Computed values

tetragonal RbTl2NpF8 (I-4m2)
functional: r²SCAN+U
Bader partial charge averaged over Rb sites: 0.92 e
Bader partial charge averaged over Tl sites: 0.92 e
Bader partial charge averaged over Np sites: 3.06 e
Bader partial charge averaged over F sites: -0.73 e

monoclinic Rb3Co2F9 (C2)
functional: HSE06
calculated bandgap: 4.1 eV

monoclinic ordered Hg0.5Cd0.5CO3 (C2/c)
functional: r²SCAN
hole effective mass perpendicular to the bc plane: 1.9 m_0
hole effective mass along b: 2.6 m_0
c-axis hole effective mass: 9.4 m_0

monoclinic Rb6Ge2O7 (P21/c)
functional: r²SCAN
11 component of the elastic stiffness tensor in Voigt notation: 58.6 GPa
12 component of the elastic stiffness tensor in Voigt notation: 27.3 GPa
13 component of the elastic stiffness tensor in Voigt notation: 24.7 GPa
22 component of the elastic stiffness tensor in Voigt notation: 69.2 GPa
23 component of the elastic stiffness tensor in Voigt notation: 28.9 GPa
33 component of the elastic stiffness tensor in Voigt notation: 52.7 GPa

monoclinic C5H3CuIN3S (P21/c)
functional: r²SCAN+rVV10
shear modulus: 5.2 GPa
modulus of elasticity in tension: 13.8 GPa
transverse contraction ratio: 0.34
ρ: 2.64 g/cc
bulk modulus: 10.6 GPa
universal elastic anisotropy index: 7.4

monoclinic Mg2MnTe3 (Cc)
functional: r²SCAN+rVV10
band-gap shift per unit pressure: -43.2 meV/GPa
calculated band gap volume deformation potential: 1.73 eV
calculated V(∂E_g^dir/∂V): 1.40 eV
volume dependence of the magnetic moment, ∂ln m/∂ln V: 0.11
bulk modulus: 40.0 GPa

tetragonal ScMgGe2 (P4/mmm)
functional: r²SCAN
11 component of the elastic stiffness tensor in Voigt notation: 93.6 GPa
12 component of the elastic stiffness tensor in Voigt notation: 71.2 GPa
13 component of the elastic stiffness tensor in Voigt notation: 53.7 GPa
33 component of the elastic stiffness tensor in Voigt notation: 155 GPa
44 component of the elastic stiffness tensor in Voigt notation: 20.0 GPa
66 component of the elastic stiffness tensor in Voigt notation: 44.1 GPa

orthorhombic VW3B4 (Pmm2)
functional: r²SCAN
V 3d partial density of states at the Fermi level per eV per V atom: 1.10
W 5d partial density of states at the Fermi level per eV per W atom: 0.59
B 2p partial density of states at the Fermi level per eV per B atom: 0.086

C18H24CuN6O10 (P-1)
functional: r²SCAN+rVV10
number of electrons in occupied 2p states per N atom: 3.2
centre of gravity of the occupied N 2p states with respect to the top of the valence band: -5.33 eV
number of electrons in occupied 1s states per H atom: 0.5
centre of gravity of the occupied H 1s states with respect to the top of the valence band: -6.84 eV
number of electrons in occupied 3d states per Cu atom: 9.2
centre of gravity of the occupied Cu 3d states with respect to the top of the valence band: -2.13 eV

cubic ordered Rb0.875Na0.125Si (Pa-3)
functional: r²SCAN shifted to the HSE06 gap
long-wavelength refractive index: 2.52
high-frequency dielectric constant: 6.34
real part of the complex refractive index at 589 nm: 3.03
direct absorption edge (α = 1 μm⁻¹): 2.34 eV
calculated absorption onset energy minus bandgap: 0.03 eV
direct absorption edge (α = 10 μm⁻¹): 2.38 eV

tetragonal Y2MnAgC (P4/mmm)
functional: r²SCAN
11 component of the elastic stiffness tensor in Voigt notation: 198 GPa
12 component of the elastic stiffness tensor in Voigt notation: 32.0 GPa
13 component of the elastic stiffness tensor in Voigt notation: 39.6 GPa
33 component of the elastic stiffness tensor in Voigt notation: 214 GPa
44 component of the elastic stiffness tensor in Voigt notation: 47.1 GPa
66 component of the elastic stiffness tensor in Voigt notation: 44.1 GPa

triclinic C18H10ClN3O3 (P-1)
functional: r²SCAN+SOC
VB spin splitting: 0.00 meV
valence-band linear Rashba/Dresselhaus spin-splitting coefficient: 0.00 eV Å
SOC-induced conduction-band spin splitting: 0.00 meV
spin-splitting parameter α of the conduction band: 0.00 eV Å

tetragonal La2Cu3AuGe4 (P-4m2)
functional: r²SCAN
reflectivity for light of wavelength 450 nm: 51 %
reflectivity for light of wavelength 550 nm: 53 %
reflectivity for light of wavelength 633 nm: 51 %
reflectivity for light of wavelength 650 nm: 50 %

rhombohedral HgMnS2 (R-3m)
functional: r²SCAN
m_e* (DOS): 3.9 m_0
conduction-band effective DOS at room temperature: 1.9e+20 cm^-3
energy separation to the next conduction band of the same spin: 0.27 eV
hole effective mass: 0.38 m_0
hole DOS mass m_dh: 2.5 m_0
effective DOS N_v (T = 300 K): 1e+20 cm^-3

FrAu3S2 (P-3m1)
functional: r²SCAN+SOC
VB spin splitting: 0.00 meV
valence-band linear Rashba/Dresselhaus spin-splitting coefficient: 0.00 eV Å
SOC-induced conduction-band spin splitting: 0.00 meV
spin-splitting parameter α of the conduction band: 0.00 eV Å

RbNa2PSe4 (P-421c)
functional: r²SCAN+rVV10
Bader partial charge averaged over Rb sites: 0.78 e
Bader partial charge averaged over Na sites: 0.86 e
Bader partial charge averaged over P sites: 0.56 e
Bader partial charge averaged over Se sites: -0.76 e

tetragonal SrCoGa5 (P4/mmm)
functional: r²SCAN
principal component of the electric field gradient at the strontium site: 0.98 ×10²¹ V/m²
EFG asymmetry parameter η at the Sr site: 0.00
size of the Sr NMR quadrupolar coupling C_Q: 7.26 MHz
max. NQR freq. (Sr): 1.21 MHz
principal component of the electric field gradient at the cobalt site: -1.89 ×10²¹ V/m²
EFG asymmetry parameter η at the Co site: 0.00

Cs2HgSnCl6 (Fm-3m)
functional: r²SCAN+rVV10
heat of formation: -1.6 eV per atom

Mg2Pd9Sn (I4mm)
functional: r²SCAN
plasma frequency: 3.31 eV
v_F,rms: 2.79 ×10⁵ m/s
resistivity–mean free path product (ρλ): 16.3 ×10⁻¹⁶ Ω m²
lowest Drude plasma frequency: 2.95 eV
ω_p,max: 3.47 eV
best-axis ρλ: 15.3 ×10⁻¹⁶ Ω m²

Y3Mg3CuAuGa (P-6)
functional: r²SCAN
CIE 1976 lightness: 84
CIELAB a*: -5
b* (CIELAB color): 7
chroma (C*_ab): 9

monoclinic LaPd2H3 (Cc)
functional: r²SCAN
Bader partial charge averaged over La sites: 1.73 e
Bader partial charge averaged over Pd sites: -0.40 e
Bader partial charge averaged over H sites: -0.31 e

monoclinic BaAs2S4 (P21/c)
functional: r²SCAN+rVV10 shifted to the HSE06 gap
calculated absorption onset energy minus bandgap: 0.34 eV
direct absorption edge (α = 10 μm⁻¹): 2.96 eV
direct contribution to the absorption coefficient at 589 nm: 0.00 per μm
ideal PCE at 0.5 μm absorber thickness (direct transitions only): 11.4 %

triclinic Cs2Th(SH)2S2 (P-1)
functional: r²SCAN+rVV10 shifted to the HSE06 gap
long-wavelength refractive index: 2.00
high-frequency dielectric constant: 3.98
real part of the complex refractive index at 589 nm: 2.07
static electronic birefringence: 0.135
double refraction for 589 nm light: 0.164
constringence: 18

monoclinic RhTc2O8 (C2/m)
functional: r²SCAN+rVV10
calculated E_g^dir: 0.17 eV